Computed values

Task: estimate the HISS+SOC result for TaGeSb [No. 129].
Answer: theoretical VBM–CBM gap 0.00 eV

Task: estimate the HISS result for a C2S(001) slab [No. 15] (slab thickness = 8.9 Å).
Answer: theoretical VBM–CBM gap 6.27 eV